hexagonal BaMo3Te3 (P63/m), wavelength: 633, thickness: 10 by r2SCAN+rVV10, from the optical spectrum => plasma frequency of the conduction electrons 2.43 eV
orthorhombic MgGaAl (Pnma), wavelength: 633, thickness: 10 by PBE, from the optical spectrum => plasma frequency of the conduction electrons 5.46 eV
Y2MgPd2 (P4/mbm), wavelength: 633, thickness: 10 by PBEsol, from the optical spectrum => plasma frequency of the conduction electrons 3.78 eV
hexagonal YSc2SbTe2 (P63/mmc) by r2SCAN, from the optical spectrum => plasma frequency of the conduction electrons 3.15 eV
Mg2AlB6 (P6/mmm) by r2SCAN, from the optical spectrum => plasma frequency of the conduction electrons 6.46 eV
Ba5Au4Te3 (P-3m1) by r2SCAN+rVV10, from the optical spectrum => plasma frequency of the conduction electrons 1.66 eV
orthorhombic Tl2Te2Br (Immm) by r2SCAN+rVV10, from the optical spectrum => plasma frequency of the conduction electrons 5.59 eV
orthorhombic LiCaCd (Cmcm) by r2SCAN, from the optical spectrum => plasma frequency of the conduction electrons 4.53 eV
aurostibite (AuSb2) by r2SCAN, from the optical spectrum => plasma frequency of the conduction electrons 4.87 eV
cubic Li2AuAl (F-43m) by r2SCAN, from the optical spectrum => plasma frequency of the conduction electrons 7.89 eV
triclinic LiInI (P-1), wavelength: 570, thickness: 10 by r2SCAN+rVV10, from the optical spectrum => plasma frequency of the conduction electrons 4.80 eV
C14 Laves phase Na2Ba (P63/mmc) by r2SCAN, from the optical spectrum => plasma frequency of the conduction electrons 2.24 eV
rhombohedral NiAl3Ge (R-3m) by r2SCAN, from the optical spectrum => plasma frequency of the conduction electrons 7.51 eV
cubic CaYPtZn (F-43m), wavelength: 633, thickness: 10 by PBEsol, from the optical spectrum => plasma frequency of the conduction electrons 5.56 eV
tetragonal Zr4TiTe4 (I4/m), wavelength: 633, thickness: 10 by r2SCAN, from the optical spectrum => plasma frequency of the conduction electrons 2.56 eV
tetragonal Li5Sr4Mg11P4 (P4/nmm) by r2SCAN, from the optical spectrum => plasma frequency of the conduction electrons 4.04 eV
orthorhombic MgTi3N4 (Cmmm) by r2SCAN, from the optical spectrum => plasma frequency of the conduction electrons 5.10 eV
hexagonal CaY2Te3 (P63/mmc) by r2SCAN+rVV10, from the optical spectrum => plasma frequency of the conduction electrons 3.08 eV
hexagonal Pt2ZrAl (P63/mmc) by r2SCAN, from the optical spectrum => plasma frequency of the conduction electrons 4.22 eV
orthorhombic Y2Zn2Al (Immm), wavelength: 300, thickness: 10 by PBE, from the optical spectrum => plasma frequency of the conduction electrons 3.93 eV
orthorhombic NiAlSi (Pnma) by r2SCAN, from the optical spectrum => plasma frequency of the conduction electrons 5.36 eV
trigonal AuSb8 (P-3m1), wavelength: 633, thickness: 10 by PBEsol, from the optical spectrum => plasma frequency of the conduction electrons 4.23 eV
trigonal Y2AgI2 (P-3m1), wavelength: 1550, thickness: 10 by PBE, from the optical spectrum => plasma frequency of the conduction electrons 2.19 eV
hexagonal KMo3S3 (P63/m), wavelength: 633, thickness: 10 by PBEsol, from the optical spectrum => plasma frequency of the conduction electrons 1.83 eV